Within r2SCAN+rVV10, Cu substituting for Au in Nb2Ru2Au [P4/mbm] (1 in 6) is found to have a substitution energy of 0.9 eV.